formula	symmetry	case	theory	DOS near E<sub>F</sub> (about ±0.4 eV) [states/eV per atom]
B2 NiAl	Pm-3m	Mn substituting for Ni, 1 in 16	MS1	0.473
hexagonal pentatitanium trisilicide	-	Na-on-Si substitution, substitution level 1/12	HSE06	0.501